The Hf_{La}-F_{O} complex in hexagonal lanthana (charge +2, on the O site with 6 La at 2.73 Å, atom: Hf with 6 O at 2.04 to 2.20 Å, part of the defect) was studied in HSE06 ΔSCF on r2SCAN geometries (remark: such values missed their lab check, which had only other elements; the frozen core may make Hf's shifts 10 to 20% too large), where its ΔEB(Hf 4f) relative to Hf_La (q = +1) equals 0.15 eV.